wurtzite AlN [P63mc], Mn on Al's site, charge -1, spin 5/2, about C3v symmetry, nucleus: Al with 4 N at 1.84 to 1.91 Å, 3.08 Å from the atom with the most spin, mean of 3 alike
functional: PBEsol on HSE06 geometries
²⁷Al quadrupolar coupling constant: -4.11 MHz
N↑ − N↓ in the atom's Voronoi cell: 0.012 electrons

α-Al2O3 [R-3c], C on Al's site next to Ca on Al's site, charge -1, spin 1/2, about C1 symmetry, nucleus: Al with 6 O at 1.83 to 1.97 Å, 2.7 Å from the atom with the most spin
functional: DD-PBE0 on HSE06 geometries
remark: the sign means little, as η is near 1
²⁷Al quadrupolar coupling constant: -1.25 MHz